We ran HSE on an O vacancy with 2 of its neighboring O swapped for 2 N, near the a-SiO$_2$/a-InGaZnO$_4$ interface (1.3 Å deep in a-InGaZnO$_4$, measured from interface 1) (remark: one site in one model; shallow levels aren't counted; the defect moves or rebonds away from this site; includes a wider rearrangement of the stack; a more oxidized form may be more stable) and found that its equilibrium charge state for E$_F$ = E$_{VBM}$ of a-InGaZnO$_4$ is 6 e.